Simulation summary

crystal  case  theory  remark  result
CHNH₂* dissociation to CHNH* + H* at the (111) surface of molybdenum  -  harmonic transition-state theory on optB88-vdW//rev-vdW-DF2  the same calculation in rev-vdW-DF2 missed its lab check on barriers  log10 of the forward rate constant in s⁻¹ at 200 °C 7.2; log10 of the forward rate constant in s⁻¹ at 300 °C 8.3; log10 of the forward rate constant in s⁻¹ at 400 °C 9.1; common logarithm of the rate constant of the back reaction in s⁻¹ per site, at 300 °C and unit coverages 1.4
the reaction CH2CNC* → CH2C* + CN* on Ir(111)  -  harmonic transition-state theory on r²SCAN+rVV10//rev-vdW-DF2  the same calculation in rev-vdW-DF2 missed its lab check on barriers  log10 of the forward rate constant in s⁻¹ at 200 °C 6.7; log10 of the forward rate constant in s⁻¹ at 300 °C 7.9; log10 of the forward rate constant in s⁻¹ at 400 °C 8.8; common logarithm of the rate constant of the back reaction in s⁻¹ per site, at 300 °C and unit coverages 1.9
reaction between adsorbed cyclo[C(CH(CH₂)₂)CCHC(CH₃)(O)CCH] and adsorbed O that yields adsorbed cyclo[C(CH(CH)(CH₂))CCHC(CH₃)(O)CCH] and OH on Ru(101̄5)  -  harmonic transition-state theory on optB88-vdW//rev-vdW-DF2  the same calculation in rev-vdW-DF2 missed its lab check on barriers  200 °C forward rate constant per site at unit coverages, log10(k/s⁻¹) -2.2; 300 °C forward rate constant per site at unit coverages, log10(k/s⁻¹) 0.5; 400 °C forward rate constant per site at unit coverages, log10(k/s⁻¹) 2.4; common logarithm of the rate constant of the back reaction in s⁻¹ per site, at 300 °C and unit coverages 0.5
transfer of one iodine atom from adsorbed Mo(NH)I to the Mo/N-terminated β-Mo₂N(001) surface to leave adsorbed Mo(NH)  -  harmonic transition-state theory on optB88-vdW//rev-vdW-DF2  the same calculation in rev-vdW-DF2 missed its lab check on barriers; the program warned about an electronic state  log10 of the forward rate constant in s⁻¹ at 200 °C 8.3; log10 of the forward rate constant in s⁻¹ at 300 °C 9.0; log10 of the forward rate constant in s⁻¹ at 400 °C 9.6; common logarithm of the rate constant of the back reaction in s⁻¹ per site, at 300 °C and unit coverages 11.2
reaction AlH(acac)* → Al(acac)* + H* on Al-terminated θ-CuAl2(001)  acac: acetylacetonate  harmonic transition-state theory on r²SCAN+rVV10//rev-vdW-DF2  the same calculation in rev-vdW-DF2 missed its lab check on barriers; the surface itself rearranges  log10 of the forward rate constant in s⁻¹ at 200 °C 2.8; log10 of the forward rate constant in s⁻¹ at 300 °C 4.7; log10 of the forward rate constant in s⁻¹ at 400 °C 6.0; common logarithm of the rate constant of the back reaction in s⁻¹ per site, at 300 °C and unit coverages 11.1
reaction Ti(CH3)(Cp)* → Ti(Cp)* + CH3* on Si-terminated C54-TiSi2(111)  -  harmonic transition-state theory on rev-vdW-DF2  this method missed its lab check on barriers  log10 of the forward rate constant in s⁻¹ at 200 °C 11.6; log10 of the forward rate constant in s⁻¹ at 300 °C 11.8; log10 of the forward rate constant in s⁻¹ at 400 °C 12.0; common logarithm of the rate constant of the back reaction in s⁻¹ per site, at 300 °C and unit coverages 1.5
surface reaction CH₂C(C)CH_ads → CH₂CC_ads + CH_ads on tetragonal MoSi₂(112), Si termination  -  harmonic transition-state theory on optB88-vdW//rev-vdW-DF2  the same calculation in rev-vdW-DF2 missed its lab check on barriers; the surface itself rearranges  log10 of the forward rate constant in s⁻¹ at 200 °C -7.6; log10 of the forward rate constant in s⁻¹ at 300 °C -3.8; log10 of the forward rate constant in s⁻¹ at 400 °C -1.2; common logarithm of the rate constant of the back reaction in s⁻¹ per site, at 300 °C and unit coverages -0.5
CHNH₂* dissociation to CHNH* + H* at the (111) surface of platinum  -  harmonic transition-state theory on optB88-vdW//rev-vdW-DF2  the same calculation in rev-vdW-DF2 missed its lab check on barriers  log10 of the forward rate constant in s⁻¹ at 200 °C 4.8; log10 of the forward rate constant in s⁻¹ at 300 °C 6.3; log10 of the forward rate constant in s⁻¹ at 400 °C 7.4; common logarithm of the rate constant of the back reaction in s⁻¹ per site, at 300 °C and unit coverages 5.6
the reaction SiH2CH3* → CH3* + SiH2* on Ni-terminated δ-Ni2Si(100) (axes b < a < c)  -  harmonic transition-state theory on RPBE//rev-vdW-DF2  -  log10 of the forward rate constant in s⁻¹ at 200 °C 0.9; log10 of the forward rate constant in s⁻¹ at 300 °C 2.9; log10 of the forward rate constant in s⁻¹ at 400 °C 4.3; common logarithm of the rate constant of the back reaction in s⁻¹ per site, at 300 °C and unit coverages 11.1
reaction Ta(HBr)N* → TaN* + HBr* on N-terminated ε-TaN(10-11)  -  harmonic transition-state theory on optB88-vdW//rev-vdW-DF2  the same calculation in rev-vdW-DF2 missed its lab check on barriers; further bonds break past the saddle  log10 of the forward rate constant in s⁻¹ at 200 °C 3.3; log10 of the forward rate constant in s⁻¹ at 300 °C 4.9; log10 of the forward rate constant in s⁻¹ at 400 °C 6.0; common logarithm of the rate constant of the back reaction in s⁻¹ per site, at 300 °C and unit coverages 2.9
the reaction cyclo[CH(SiH3)CHCHCHCH]* → (Cp)* + SiH3* on Ru/Si-terminated CsCl-type RuSi(110)  -  harmonic transition-state theory on optB88-vdW//rev-vdW-DF2  the same calculation in rev-vdW-DF2 missed its lab check on barriers; it probably has a faster way to split  log10 of the forward rate constant in s⁻¹ at 200 °C 4.5; log10 of the forward rate constant in s⁻¹ at 300 °C 6.2; log10 of the forward rate constant in s⁻¹ at 400 °C 7.4; common logarithm of the rate constant of the back reaction in s⁻¹ per site, at 300 °C and unit coverages 7.1; log10 of the reactive sticking coefficient at 300 °C 0.0
the reaction Al(Me-amd)(C2H5)* → Al(Me-amd)* + C2H5* on Al/Co-terminated CoAl(110)  Me-amd: N,N'-dimethylacetamidinate  harmonic transition-state theory on RPBE//rev-vdW-DF2  -  log10 of the forward rate constant in s⁻¹ at 200 °C 13.0; log10 of the forward rate constant in s⁻¹ at 300 °C 13.1; log10 of the forward rate constant in s⁻¹ at 400 °C 13.1; common logarithm of the rate constant of the back reaction in s⁻¹ per site, at 300 °C and unit coverages 6.5